Simulation summary

PBE0-D3(BJ) on r2SCAN+rVV10 geometries run on organosilicate glass (SiCOH) with 25% of the bridging O atoms replaced by CH2 (Si32C16O48H32 supercell), reaction Si-O + NH3 → Si-NH2 + H-O of one molecule with one Si-O bond, at one 1.62 Å bond picked for a low product, with the attacked Si bonded to 4 O, and the leaving O to 2 Si at an angle of 131° to the bond (remark: the glass is a bond-switching model) finished: calculated gap of the cell at Γ (before the molecule comes) = 7.13 eV, calculated gap of the cell at Γ (with the molecule beside it, before it reacts) = 7.11 eV, calculated gap of the cell at Γ (at the transition state) = 6.57 eV, calculated gap of the cell at Γ (in the product) = 6.76 eV
transition-state theory on rev-vdW-DF2//r2SCAN+rVV10 run on Ru(0001)-(2×2)-O (0.25 ML, hcp sites), tetrakis(ethylmethylamido)hafnium adsorbed, 1.01 nm² cell, gas at 10 Pa (remark: not checked against measurements; crowded by its periodic images) finished: log10 of the equilibrium fractional coverage by the intact molecule, ignoring reactions (250 °C) = 0.0
r2SCAN with spin–orbit coupling + a Boltzmann size-effect model run on orthorhombic tungsten monoboride, averaged over orientations, single crystal with fully diffuse surfaces (remark: not checked against measurements; its bulk resistivity comes from a calculation that missed its lab check) finished: thin-film resistivity at 295 K (5 nm thick) = 22.7 μΩ cm, thin-film resistivity at 295 K (10 nm thick) = 18.8 μΩ cm, thin-film resistivity at 295 K (20 nm thick) = 16.7 μΩ cm, thin-film resistivity at 295 K (50 nm thick) = 15.6 μΩ cm
r2SCAN-D4//ωB97X-D3(BJ) run on gaseous SnCl(NH2)3, name: triamidochlorotin (remark: not checked against measurements) finished: vertical ionization energy = 9.15 eV, adiabatic ionization energy = 8.66 eV, adiabatic electron affinity = 0.98 eV, anion vertical detachment energy = 2.23 eV